a-InGaZnO₄ (cooled at 270 K/ps) with interstitial H, sample average by HSE06 (relaxed in HSE06) + transition-state theory with r²SCAN prefactors (remark: a learned potential made the glass; the activation energy is too high, to judge by measurements) => log10 D (cm²/s) at 100 °C, E_F at the CBM, with trapping in charge state -1 -19.2, log10 D (cm²/s) at 200 °C, E_F at the CBM, with trapping in charge state -1 -15.4, log10 D (cm²/s) at 300 °C, E_F at the CBM, with trapping in charge state -1 -12.9, log10 D (cm²/s) at 400 °C, E_F at the CBM, with trapping in charge state -1 -11.2